Within HSE06, Rh on Ga's site in wurtzite GaN in P63mc (charge +1, spin 1/2, about C1 symmetry, nucleus: Ga with 4 N at 1.93 to 1.94 Å, 3.27 Å from the atom with the most spin) is found to have a quadrupole coupling eQVzz/h of ⁶⁹Ga of 8.40 MHz, a field-gradient asymmetry η of 0.53, a net spin on the atom (in its Voronoi cell) of 0.011 electrons, a net s spin on the atom (in its PAW sphere) of 0.001 electrons, a net p spin on the atom (in its PAW sphere) of 0.003 electrons and a net d spin on the atom (in its PAW sphere) of 0.006 electrons.